Simulation summary

When IrCo(112̄0) [No. 187] (slab thickness = 4.0 Å) is calculated with LDA (remark: doubtful: it includes the strain energy of another functional's geometry), the surface energy is 3.23 J/m².
We ran r2SCAN on Sc₃Au₂Cu(1 1 0) [No. 123] (slab thickness = 4.7 Å) and found that its surface energy is 1.25 J/m².
When GdPtP(112̄0) [No. 187] (slab thickness = 10.3 Å) is calculated with HSE06 (remark: doubtful: it includes the strain energy of another functional's geometry), the surface energy is 1.49 J/m².
When the (001) surface of Ca3Ir4Sn4 [I-43m] (8.0 Å film) is calculated with HSE06 (remark: doubtful: it includes the strain energy of another functional's geometry), the surface energy is 1.41 J/m².
When AgCuAl₃(1 1 0) [No. 107] (slab thickness = 5.9 Å) is calculated with mBEEF (remark: doubtful: it includes the strain energy of another functional's geometry), the surface energy is 1.17 J/m².
When NbIr₄Al₅(1 1 0) [No. 123] (slab thickness = 6.3 Å) is calculated with HSE06 (remark: doubtful: it includes the strain energy of another functional's geometry), the surface energy is 2.31 J/m².
When the (100) surface of CaMg5La2 [I4/mmm] (12.4 Å film) is calculated with r2SCAN, the surface energy is 0.74 J/m².
We ran BLYP+U on the (001) surface of NdP [Fm-3m] (5.8 Å film) (remark: doubtful: it includes the strain energy of another functional's geometry) and found that its surface energy is 1.04 J/m².
We ran r2SCAN on SrMg₂InGe(1 0 0) [No. 107] (slab thickness = 6.8 Å) and found that its surface energy is 0.91 J/m².
We ran MACE-MPA-0+D3(BJ) (machine-learned potential) on the (010) surface of Ga6P5Sb [Cm] (11.7 Å film) and found that its surface energy is 0.99 J/m².
We ran PBEsol on the (001) surface of MnFeB3 [Cmcm] (7.4 Å film) and found that its surface energy is 3.03 J/m².
When TaFeB₄(112̄0) [No. 191] (slab thickness = 6.2 Å) is calculated with PET-OMat-S (machine-learned potential), the surface energy is 2.28 J/m².